DFT results

## MgCa2TeO6 (Fm-3m)
r²SCAN results
B0: 143 GPa

## NiCuIn2 (C2/m)
PET-OMat-S (machine-learned potential) results
B0: 87 GPa

## cubic ZnTi (Pm-3m), on the lattice of MnZn
DFT-LDA results
B0: 275 GPa

## cubic ZnNi2Si (Fm-3m)
r²SCAN results
B0: 199 GPa

## orthorhombic SnNiCuAg (Pmm2)
PET-OMat-S (machine-learned potential) results
B0: 109 GPa

## AlYO3 (P3m1)
GGA-PBEsol results
B0: 102 GPa
measured: AlYO3 (GdFeO3-type perovskite, Pnma): bulk modulus = 192 GPa (isothermal, from high-pressure compression)

## Heusler SnNi2Mn (Fm-3m)
GGA-PBE results
B0: 141 GPa

## trigonal ordered AlSe0.75S0.25 (P3m1)
PBE+D3(BJ) results
B0: 32 GPa

## monoclinic SnGeSi2O8 (C2/m)
GGA-PBEsol results
B0: 251 GPa

## rhombohedral AlInCdO4 (R3m)
GGA-PBEsol results
B0: 163 GPa

## monoclinic Ta2ScLuO8 (P2)
SevenNet-l3i5 (machine-learned potential) results
B0: 160 GPa

## rhombohedral ScBiSTe2 (R3m)
DFT-LDA results
B0: 49 GPa

## antiperovskite ZnFe3C
GGA-PBEsol results
remark: doubtful
B0: 241 GPa

## tetragonal PbZrCa2O6 (P4/mmm)
GGA-PBE results
B0: 137 GPa

## cubic Nb (niobium) (Im-3m)
revPBE results
B0: 166 GPa
measured: bulk modulus = 163.78 GPa (298 K)

## half-Heusler zirconium nickel tin
MACE-MPA-0+D3(BJ) (machine-learned potential) results
B0: 151 GPa

## cubic SnS2 (tin disulfide) (Fd-3m)
GGA-PBEsol results
B0: 41 GPa
measured: SnS2 (berndtite, P-3m1): bulk modulus = 29 GPa (single crystal, isothermal, linear P-V fit to 5 GPa, static compression)

## monoclinic Ir2CoRuSi8 (P2/m)
PET-OMat-S (machine-learned potential) results
B0: 167 GPa

## tetragonal AlAgCoTi (P4mm)
MACE-MPA-0 (machine-learned potential) results
B0: 124 GPa

## monoclinic PdIrTi2Si4 (Pm)
PET-OMat-S (machine-learned potential) results
B0: 147 GPa

## tetragonal GePbO2 (P4mm)
vdW-DF-cx results
B0: 49 GPa

## trigonal NiCoRu (P3m1)
MACE-MPA-0 (machine-learned potential) results
B0: 228 GPa

## trigonal ZnHgSTe (P3m1)
PET-OMat-S (machine-learned potential) results
B0: 45 GPa

## ReO3-type tungsten trioxide
PET-OMat-S (machine-learned potential) results
B0: 220 GPa
measured: WO3 (P21/c): bulk modulus = 27 GPa